{"formula": "HfO2", "sg": "Pca21", "case": "Ti on Hf's site next to Zr on Hf's site, charge -2, spin 1, about C1 symmetry", "xc": "HSE06", "remark": "the electron may be partly the host's own", "total spin population on the Hf atoms [electrons]": 0.08, "total spin population on the O atoms [electrons]": 0.25, "total spin population on the Ti atoms [electrons]": 1.66, "total spin population on the Zr atoms [electrons]": 0.01}